Simulation summary

fluorite-type CaF2 in Fm-3m, He interstitial migration, net charge 0 / r²SCAN / 3D migration energy barrier Em 1.55 eV
SrZr4(AsO4)6 in R-3, (01-12) surface, ending in As over O, from the bulk band edges / HSE / electron affinity 2.0 eV
ZnMnSiO4 in Cmcm, (110) surface, ending in half a plane of Mn over 3 O / r2SCAN+U / Δz of surface Mn (positive away from the slab center) -0.61 angstrom
W3MoSe8 in P-6m2, (0001) surface, outermost layer Se, subsurface Mo and, on the other side, outermost layer Se, subsurface W, Se, Se, W, Se, Se and W / r2SCAN+rVV10 / mean surface energy γ 0.20 J m⁻² / cleavage energy per unit area 24.8 meV Å⁻² / average isotropic surface stress (positive = tensile) 0.0 N/m